Computed values

SrCa2Zn2 in No. 127, Cd substitutional on Zn (Cd_Zn), 1 in 12 by GGA-PBEsol => mean density of states in a window of roughly ±0.4 eV centred on EF 0.806 states/eV per atom
CaAgGe2 in No. 62 by r²SCAN => mean density of states in a window of roughly ±0.4 eV centred on EF 0.256 states/eV per atom
Ta2CSb2 in No. 166 by r2SCAN+D3(BJ) => mean density of states in a window of roughly ±0.4 eV centred on EF 0.429 states/eV per atom
HfW3N2 in No. 99, F substitutional on N (F_N) (next to 4 Hf and 2 W), 1 in 8 by vdW-DF => mean density of states in a window of roughly ±0.4 eV centred on EF 0.400 states/eV per atom
FeCo3PtNi3 in No. 166 by HSE => mean density of states in a window of roughly ±0.4 eV centred on EF 0.148 states/eV per atom, electron spin polarization in an energy window around EF 17.05 %, max. atomic spin moment ms 3.311 μB
La2RhSi3 in No. 191, Ge substitutional on Si (Ge_Si), 1 in 12 by r²SCAN => mean density of states in a window of roughly ±0.4 eV centred on EF 0.429 states/eV per atom
SrAu2Zn2 in I4/mmm, Cd substituting for Zn, 25% Cd by GGA-PBEsol => mean density of states in a window of roughly ±0.4 eV centred on EF 0.409 states/eV per atom
Pt2CuAl5 in No. 65 by GGA-PBEsol => mean density of states in a window of roughly ±0.4 eV centred on EF 0.336 states/eV per atom
Ti2NbIn in Fm-3m, Pb substituting for In, 1 in 8 by r2SCAN+SOC => mean density of states in a window of roughly ±0.4 eV centred on EF 0.882 states/eV per atom
VNb2TaC4 in No. 123, W substitutional on Nb (W_Nb), 1 in 8 by HSE03 (remark: doubtful: the cells may differ in a second way, such as a distortion that only some of them made, so their differences needn't come from the stated change) => mean density of states in a window of roughly ±0.4 eV centred on EF 0.368 states/eV per atom
Mg3ZnAl3Ge2 in No. 157, neutral Mg self-interstitial (Mg_i), 27-atom cell by HSE => mean density of states in a window of roughly ±0.4 eV centred on EF 0.288 states/eV per atom
ZrTa3C4 in C2/m, W substituting for Ta (site 1 of 2), 8.33% W by AM05 => mean density of states in a window of roughly ±0.4 eV centred on EF 0.306 states/eV per atom
Ag2ZnSi2 in C2/m by HSE => mean density of states in a window of roughly ±0.4 eV centred on EF 0.266 states/eV per atom
β-thorium disilicide, neutral Si monovacancy (V_Si), 24-atom cell by HSE => mean density of states in a window of roughly ±0.4 eV centred on EF 0.439 states/eV per atom
BaInTeO6 in P312, neutral O vacancy, 27-atom cell by GGA-PBEsol => mean density of states in a window of roughly ±0.4 eV centred on EF 0.568 states/eV per atom
BaNbAs in No. 129 by MS-PBEl => mean density of states in a window of roughly ±0.4 eV centred on EF 0.436 states/eV per atom
Ti4Ru2Ir in No. 2 by r2SCAN+SOC => mean density of states in a window of roughly ±0.4 eV centred on EF 0.601 states/eV per atom
BaLaPd2As2 in P-3m1, neutral Pd vacancy, 24-atom cell by r2SCAN+SOC => mean density of states in a window of roughly ±0.4 eV centred on EF 0.328 states/eV per atom
monoclinic Nb6C5 in C2/m, Cd substituting for Nb (site 2 of 2), 1 in 18 by r2SCAN+SOC => mean density of states in a window of roughly ±0.4 eV centred on EF 0.301 states/eV per atom
CsCl-type RhIn in No. 221, Pb substitutional on In (Pb_In), 1 in 16 by GGA-PBEsol => mean density of states in a window of roughly ±0.4 eV centred on EF 0.551 states/eV per atom
Ni3MoAl2B4 in Cm by r²SCAN => mean density of states in a window of roughly ±0.4 eV centred on EF 0.295 states/eV per atom, ΔE_mix vs. Cmmm Ni2AlB2 and Cmmm Mo2AlB2 68.97 meV atom⁻¹
Ca5Ir3O12 in No. 189, Er substitutional on Ca (Er_Ca) (6-fold site), 1 in 10 by r²SCAN => mean density of states in a window of roughly ±0.4 eV centred on EF 0.270 states/eV per atom, electron spin polarization in an energy window around EF -76.25 %, max. atomic spin moment ms 2.932 μB
Mg2PtGaO6 in No. 146, neutral Mg monovacancy (V_Mg) (site 1 of 2), 40-atom cell by r²SCAN (remark: doubtful: the average over energy may be far from the value at the Fermi level itself, and can even change the other way) => mean density of states in a window of roughly ±0.4 eV centred on EF 0.483 states/eV per atom
PtTa2Te6 in C2/m by r2SCAN+rVV10 => mean density of states in a window of roughly ±0.4 eV centred on EF 0.249 states/eV per atom, arithmetic mean of the Voigt and Reuss shear moduli 14.06 GPa, E_Hill 36.90 GPa, ν (Hill average) 0.312
MgSc2Au4Al in No. 166, neutral Sc monovacancy (V_Sc), 32-atom cell by r²SCAN => mean density of states in a window of roughly ±0.4 eV centred on EF 0.439 states/eV per atom
Ta2TiC3 in No. 164, neutral Ti on the Ta site (Ti_Ta) (site 1 of 2), 48-atom cell by LDA => mean density of states in a window of roughly ±0.4 eV centred on EF 0.311 states/eV per atom
CrPt6Sb in P4/mmm, neutral Pt vacancy (next to 8 Pt and 4 Sb), 32-atom cell by HISS => mean density of states in a window of roughly ±0.4 eV centred on EF 0.301 states/eV per atom, electron spin polarization in an energy window around EF -18.49 %, net spin magnetic moment per cell 20.17 μB, max. atomic spin moment ms 3.536 μB
V3Cr5 in Cmmm, neutral Cr vacancy (site 1 of 3), 32-atom cell by GGA-PBEsol => mean density of states in a window of roughly ±0.4 eV centred on EF 0.918 states/eV per atom
Y3Zn2Al3 in No. 63, neutral Al on the Y site (Al_Y) (next to 5 Al, 6 Y and 4 Zn), 48-atom cell by optB88-vdW => mean density of states in a window of roughly ±0.4 eV centred on EF 0.640 states/eV per atom
Ti5Nb2Au in No. 139 by rev-vdW-DF2 => mean density of states in a window of roughly ±0.4 eV centred on EF 1.526 states/eV per atom
La2ScIr4Ga3 in No. 21 by r²SCAN => mean density of states in a window of roughly ±0.4 eV centred on EF 0.526 states/eV per atom
D024 TiPt3 in No. 194, Cu substitutional on Ti (Cu_Ti) (site 2 of 2), 1 in 8 by GGA-PBEsol => mean density of states in a window of roughly ±0.4 eV centred on EF 0.536 states/eV per atom